Task: estimate the derived from the RPA on formation and cohesion (on r2SCAN's orbitals) result for monoclinic Ca2Hf3O8 (C2/m).
Answer: formation energy per O atom by the RPA -5.87 eV

Q: What does r²SCAN give for the (100) surface of rock-salt TiN (Fm-3m)?
A: The surface energy is 1.52 J/m².

Task: estimate the r²SCAN result for HfNb2C2 (R-3m).
Answer: volume 13.5 Å³ per atom

Task: estimate the r²SCAN result for tetragonal FeCo8 (I4/mmm).
Answer: magnetisation μ0M in r2SCAN 2.08 T

Task: estimate the GGA-PBEsol result for Sc2Mo (P4/nmm).
Answer: magnetic moment 0.00 μB per atom

Task: estimate the r2SCAN+rVV10 result for monoclinic Bi2(SeO3)2(SeO4) (C2/c).
Answer: density 6.23 g/cm³, energy above competing phases -23 meV/atom and cohesive energy 3.84 eV/atom

When Cu3AsS4 (I-42m) is measured, the density is 4.38 g/cm³ (luzonite).
Task: estimate the r²SCAN result for Cu3AsS4 (I-42m).
Answer: density 4.51 g/cm³, energy above competing phases 22 meV/atom and cohesive energy 3.57 eV/atom

Task: estimate the r²SCAN result for the (0001) surface of rhombohedral BaAl2Sb2O7 (R32).
Answer: surface energy 0.65 J/m²

Q: What does r²SCAN give for hexagonal CN (P63/mmc)?
A: The calculated band gap is 1.82 eV.

Q: What does r²SCAN give for TiNb5C6 (C2/m)?
A: The volume is 11.1 Å³ per atom.

Q: What does r²SCAN give for triclinic CuNiGe2O6 (P-1)?
A: The shear modulus is 55 GPa and the Young's modulus is 142 GPa.

Q: What does r²SCAN give for orthorhombic Ca2HfO4 (Pbam)?
A: The formation energy is -3.55 eV per atom.

Task: estimate the r²SCAN result for the (102) surface of tetragonal MnFeAl (P4/nmm).
Answer: surface energy 1.83 J/m²

Task: estimate the HSE result for tetragonal Li2PbSiO4 (I-42m).
Answer: calculated band gap 4.43 eV

Q: What does r²SCAN give for the (101) surface of tetragonal tungsten bronze Ba3Ta5O15?
A: The work function is 2.39 eV.

Task: estimate the the RPA on formation and cohesion (on r2SCAN's orbitals) result for Li4Ca(BO3)2 (Pnnm).
Answer: cohesive energy by the RPA 5.23 eV per atom and formation energy by the RPA -2.678 eV per atom

Task: estimate the r²SCAN result for Ba10GdY4Cu15O35 (Pmmm).
Answer: bulk modulus 127 GPa

Q: What does r²SCAN give for monoclinic EuSnI4 (P21)?
A: The density is 5.09 g/cm³, the energy above competing phases is 22 meV/atom and the cohesive energy is 2.92 eV/atom.

Q: What does r2SCAN+D4 give for C14H9N2Cl (P21)?
A: The magnetic moment is 0.00 μB per atom.

Task: estimate the r²SCAN result for the (01-18) surface of CaNi4O8 (R-3m).
Answer: ionization energy 5.52 eV

Q: What does r²SCAN give for kagome Fe3Sn2 (R-3m)?
A: The bulk modulus is 81 GPa.

Task: estimate the derived from AFQMC on cohesion (with the RPA's size correction) result for orthorhombic RbKS (Pnma).
Answer: correlation contribution to the cohesive energy 1.04 eV per atom

Task: estimate the r²SCAN result for trigonal GaGeO3 (P-31m).
Answer: formation energy -1.82 eV per atom

Q: What does diffusion Monte Carlo on cohesion (with LDA's fixed nodes, against r2SCAN+rVV10) give for Ba(BrO3)2 (C2/c)?
A: The correction by diffusion Monte Carlo to the cohesive energy is -0.26 eV per atom.